Simulation summary

According to PET-OMat-S (machine-learned potential), Fe2PtNi5 [Pmmm] has a shear modulus (Hill average) of 92.71 GPa, a Young's modulus (Hill average) of 235.7 GPa, a Poisson's ratio (Hill average) of 0.271, a longitudinal speed of sound in a polycrystal of 5.273 km/s, a transverse speed of sound in a polycrystal of 2.954 km/s and an elastic Debye temperature of 430.9 K.

According to MACE-MPA-0+D3(BJ) (machine-learned potential), Ga4P2AsSb [R3m] (remark: doubtful: the cell is unstable against strain in DFT) has a shear modulus (Hill average) of 33.71 GPa, a Young's modulus (Hill average) of 87.22 GPa, an elastic constant C11 of 116.6 GPa, an elastic constant C12 of 45.17 GPa, an elastic constant C13 of 43.73 GPa and an elastic constant C33 of 136.7 GPa.

According to PBE+D3(BJ), CdI2-type HfS2 has a shear modulus (Hill average) of 29.01 GPa, a Young's modulus (Hill average) of 70.18 GPa, an elastic constant C11 of 146.8 GPa, an elastic constant C12 of 27.23 GPa and an elastic constant C13 of 8.45 GPa.

At the r2SCAN+rVV10 level, MnCl2 [R-3m] (in the CoCl2 lattice) shows a shear modulus (Hill average) of 18.22 GPa, a Young's modulus (Hill average) of 47.95 GPa, an elastic constant C11 of 91.90 GPa, an elastic constant C12 of 36.17 GPa, an elastic constant C13 of 23.96 GPa and an elastic constant C33 of 55.35 GPa.

At the PET-OMat-S (machine-learned potential) level, MoTi3ZrN5 [R3m] shows a shear modulus (Hill average) of 125.9 GPa, a Young's modulus (Hill average) of 326.7 GPa, an elastic constant C11 of 414.9 GPa, an elastic constant C12 of 167.2 GPa, an elastic constant C13 of 214.7 GPa and an elastic constant C33 of 396.8 GPa.

According to PBEsol, SnCs2F6 [Fm-3m] has a shear modulus (Hill average) of 5.65 GPa, a Young's modulus (Hill average) of 14.96 GPa, an elastic constant C11 of 21.84 GPa, an elastic constant C12 of 10.24 GPa and an elastic constant C44 of 5.55 GPa.

According to MACE-MPA-0 (machine-learned potential), Ti3AlN4 [C2/m] has a shear modulus (Hill average) of 150.3 GPa and a Young's modulus (Hill average) of 374.2 GPa.

According to SevenNet-0 (machine-learned potential), GaCuO2 [P3m1] has a shear modulus (Hill average) of 18.15 GPa, a Young's modulus (Hill average) of 51.64 GPa, an elastic constant C11 of 146.4 GPa, an elastic constant C12 of 106.8 GPa, an elastic constant C13 of 87.06 GPa and an elastic constant C33 of 150.3 GPa.

At the rev-vdW-DF2 level, MnBr2 [P-3m1] (remark: not the ground state) shows a shear modulus (Hill average) of 11.28 GPa, a Young's modulus (Hill average) of 28.84 GPa, an elastic constant C11 of 56.75 GPa, an elastic constant C12 of 18.81 GPa, an elastic constant C13 of 9.39 GPa and an elastic constant C33 of 25.48 GPa.

According to PET-OMAD-S (machine-learned potential), HgAg3 [Pm-3m] (in the Ti3Hg lattice) has a shear modulus (Hill average) of 39.48 GPa, a Young's modulus (Hill average) of 107.1 GPa, an elastic constant C11 of 160.5 GPa, an elastic constant C12 of 105.3 GPa, an elastic constant C44 of 50.19 GPa and a Poisson's ratio (Hill average) of 0.356.

According to SevenNet-l3i5 (machine-learned potential), Sc3Y2N5 [R-3m] has a shear modulus (Hill average) of 118.5 GPa, a Young's modulus (Hill average) of 290.2 GPa, an elastic constant C11 of 332.7 GPa, an elastic constant C12 of 99.17 GPa, an elastic constant C13 of 91.95 GPa and an elastic constant C33 of 346.0 GPa.

At the SevenNet-l3i5 (machine-learned potential) level, Ti2ScYO7 [C2] shows a shear modulus (Hill average) of 40.50 GPa, a Young's modulus (Hill average) of 109.7 GPa, a Poisson's ratio (Hill average) of 0.354, a longitudinal speed of sound in a polycrystal of 7.037 km/s, a transverse speed of sound in a polycrystal of 3.343 km/s and an elastic Debye temperature of 462.0 K.

At the PBEsol level, AlGaScN3 [P3m1] shows a shear modulus (Hill average) of 142.5 GPa, a Young's modulus (Hill average) of 354.7 GPa, an elastic constant C11 of 469.2 GPa, an elastic constant C12 of 131.7 GPa and an elastic constant C13 of 93.90 GPa.

At the PET-OMat-S (machine-learned potential) level, In2CS [P3m1] shows a shear modulus (Hill average) of 33.30 GPa, a Young's modulus (Hill average) of 84.79 GPa, an elastic constant C11 of 123.8 GPa, an elastic constant C12 of 46.48 GPa, an elastic constant C13 of 25.25 GPa and an elastic constant C33 of 120.9 GPa.

According to MACE-MPA-0 (machine-learned potential), V3ZrN4 [Pm-3m] has a shear modulus (Hill average) of 90.28 GPa, a Young's modulus (Hill average) of 240.3 GPa, an elastic constant C11 of 419.4 GPa, an elastic constant C12 of 145.7 GPa, an elastic constant C44 of 67.92 GPa and a Poisson's ratio (Hill average) of 0.331.

According to PET-MAD-S 1.6 (machine-learned potential), Ge3Si3P8 [C2] has a shear modulus (Hill average) of 36.64 GPa, a Young's modulus (Hill average) of 92.55 GPa, a Poisson's ratio (Hill average) of 0.263, a longitudinal speed of sound in a polycrystal of 5.835 km/s, a transverse speed of sound in a polycrystal of 3.309 km/s and an elastic Debye temperature of 407.0 K.